1. HgZnS2 (I-42d): DFT-r2SCAN hole polaron mass 0.78 m_e
2. I-Cu2WS4 (I-42m): r²SCAN+rVV10 and r²SCAN hole polaron mass 1.3 m_e